HfNiSi in F-43m by LDA -> softest optical mode frequency at q = 0 (negative if unstable) 251.8 cm-1
GaYN2 in P-4m2 by PBEsol -> total (electronic + ionic) dielectric constant 13